A Ga atom (bonded to 3 Cl, and to Si of the surface) of intact adsorbed GaCl3 on Si(100)-p(2×2) (clean, buckled dimers) (0.85 nm⁻² coverage) was studied in r2SCAN+rVV10 (remark: partly dissociated, with a bond stretched by over 18%; at best metastable, as a reacted form is lower), where its shortest Ga–Cl bond equals 2.12 Å, its maximum Ga–Cl bond length equals 2.59 Å, its distance from adsorbate Ga to the bonded surface Si atom equals 2.40 Å and its height above the topmost non-hydrogen atom of the adsorbate-free surface equals 1.6 Å.